First-principles data

HF in the presence of trifluoroacetic acid (TFA) at 210 °C and 7000 Pa | B3LYP-D3(BJ) saddle energies with OrbMol vibrations in Eyring rates (remark: the pressure is the additive's, beside 1,000 Pa of HF) | fractional contribution of the additive to the nitride etch rate: 0.99 | base-10 logarithm of the etch rate of the nitride in nm/min: -1.08 | log₁₀ S (selectivity for nitride): 5.51
HF with O=C(O)C(Cl)(Cl)Cl at 250 °C and 3000 Pa | B3LYP-D3(BJ) saddle energies with OrbMol vibrations in Eyring rates (remark: the pressure is the additive's, beside 1,000 Pa of HF) | fractional contribution of the additive to the nitride etch rate: 0.85 | base-10 logarithm of the etch rate of the nitride in nm/min: -2.08 | log₁₀ S (selectivity for nitride): 3.61
HF with O=C(O)C(F)Cl at 245 °C and 20000 Pa | B3LYP-D3(BJ) saddle energies with OrbMol vibrations in Eyring rates (remark: the pressure is the additive's, beside 1,000 Pa of HF) | fractional contribution of the additive to the nitride etch rate: 0.98 | base-10 logarithm of the etch rate of the nitride in nm/min: -1.28 | log₁₀ S (selectivity for nitride): 4.49
HF with O=C(O)C(F)F at 270 °C and 15000 Pa | B3LYP-D3(BJ) saddle energies with OrbMol vibrations in Eyring rates (remark: the pressure is the additive's, beside 1,000 Pa of HF) | fractional contribution of the additive to the nitride etch rate: 0.93 | base-10 logarithm of the etch rate of the nitride in nm/min: -1.55 | log₁₀ S (selectivity for nitride): 3.73